Calculated properties

r2SCAN+rVV10 run on clean molybdenum (110) surface, reaction MoO2(acac)2 → C10H13MoO6* + H* (by C-H scission; MoO2(acac)2 = bis(acetylacetonato)dioxomolybdenum) at a full inhibitor layer of aniline (bound by aniline → C6H6N* + ½ H2; 2.6 per nm²), less one molecule per cell,, A = 1.54 nm² per cell (remark: not checked against measurements) finished: ETS relative to the separated reactants = -4.42 eV, barrier height measured from the adsorbed state = 1.02 eV, inhibitor-induced shift in transition-state energy (inhibited minus uninhibited surface, each at its best site) = 2.11 eV, ΔE_rxn (separated reactants → adsorbed products) = -5.39 eV
HSE06 on r2SCAN geometries run on a-InGaZnO4 model prepared by cooling at 270 K/ps, Ga atom (bonded to 5 O at 1.83 to 2.17 Å), no defects, quench #1 (remark: such values missed their lab check; a learned potential made the glass) finished: nuclear quadrupole coupling constant C_Q of ⁷¹Ga = -16.9 MHz
CCSD(T)//ωB97X-D3(BJ) run on polar dissociation of an isolated TaHCl4 molecule to TaCl4⁺ and H⁻ by electron impact (remark: not checked against measurements) finished: thermochemical onset at 0 K = 8.90 eV
HSE06-D3//r2SCAN+rVV10 run on HF on GaAs(100)-(2×2) whose top layer is As dimers, each capped by one H, molecular adsorption, coverage 0.78 nm⁻² (remark: not checked against measurements) finished: adsorbate binding energy Eb (more negative = stronger binding) = -0.28 eV
LC-ωPBE-D3(BJ)/SMD//B3LYP-D4 run on Si(OH)F2–OSiH3 + H2O (aqueous Si–O cleavage assisted by H3PO4, SiO2 cluster model), explicit solvation by 3 further H2O, 1 mol dm⁻³ etchant, by an associative mechanism (remark: this method missed its lab check; in ωB97M-V/SMD it lies below a neighboring minimum, so is no barrier from that side) finished: TS3 free energy referenced to the free reactants (H transfer, 25 °C) = 31.5 kJ mol⁻¹
transition-state theory with Eckart tunneling on CCSD(T)//ωB97X-D3(BJ) run on gas-phase reaction HCl + cyclo[OSiH2OSiH2] → HOSiH2OSiH2Cl, second reactant: a molecular model of a siloxane ring of two Si; surface modeled: silica (remark: not checked against measurements; part of the path wasn't followed, so the barrier may be higher) finished: log10(k∞/cm³ molecule⁻¹ s⁻¹) at 100 °C = -19.4, log10(k∞/cm³ molecule⁻¹ s⁻¹) at 200 °C = -17.9, log10(k∞/cm³ molecule⁻¹ s⁻¹) at 300 °C = -17.0, log10(k∞/cm³ molecule⁻¹ s⁻¹) at 400 °C = -16.3
HSE06-D3(BJ)//r2SCAN+rVV10 run on non-crystalline HfF4, reaction Hf(hfac)2* + 2 F* → Hf vacancy + HfF2(hfac)2(g) at a top Hf atom (originally bonded to 6 F), surface area of 1.39 nm² per cell (remark: not checked against measurements; a state may be metastable; one site of one small amorphous model) finished: desorption energy (E_des) of the etch product = 2.85 eV
B2GP-PLYP-D3(BJ)//ωB97X-D3(BJ) run on gas-phase dissociation n-C6H14 → CH3CH2CHCH2CH2CH3 + H, parent molecule: hexane (remark: not checked against measurements) finished: D_0 = 4.10 eV
LAK on r2SCAN geometries run on amorphous gallium-zinc oxide (1:2 Ga:Zn), O atom (bonded to 1 Ga and 3 Zn; 3.96 Å from the defect) at interstitial H (charge -1; as a hydroxyl; nearest metals Zn at 2.4 Å, Ga at 2.4 Å, Zn at 2.4 Å, Zn at 2.7 Å and Zn at 2.7 Å) (remark: such values missed their lab check; a learned potential made the glass; metals trap two of the electrons, and in HSE06 such forms are almost never as stable as charge +1) finished: electric quadrupole coupling constant C_Q of the O-17 nucleus = 2.22 MHz
rev-vdW-DF2 run on surface reaction AlH2I_ads → AlHI_ads + H_ads on RhAl(110), Al/Rh termination finished: length of the breaking Al-H bond in the transition state = 2.35 angstrom, ν‡ (magnitude of the imaginary frequency, fixed slab) = 277 1/cm, net adsorbate charge at the transition state from Bader analysis = 0.68 e, ZPE difference between transition state and initial state = -0.03 eV
PBEsol ΔSCF on r2SCAN+rVV10 geometries run on OH-terminated amorphous Al2O3 (7.2 OH nm⁻²), surface O atom (bonded to H and 2 Al; donating an H bond to O; 2.5 Å below the adsorbate-free surface's top heavy atom) beside intact adsorbed GaCl3, at a coverage of 0.90/nm² (remark: its lab check passed, but had no case like this; one small patch, and a learned potential made the glass; the surface is metastable, as it has a lower form; a bond of the surface opens) finished: O 1s core-level binding energy (CLBE, from the surface's pre-adsorption vacuum level, aligned to one measured peak) = 537.88 eV, O 1s core-level shift with respect to the substrate line = 1.84 eV
rev-vdW-DF2 run on AlH2(N(CH3)3) adsorbed on the Ir(111) surface finished: smallest bond length between Al of the adsorbate and Ir of the surface = 2.36 angstrom, smallest bond length between H of the adsorbate and Ir of the surface = 1.65 angstrom, d(Al–N) in the adsorbate = 1.98 angstrom, d(C–N) in the adsorbate = 1.49 angstrom, maximum Al–H bond distance in the adsorbate = 2.02 angstrom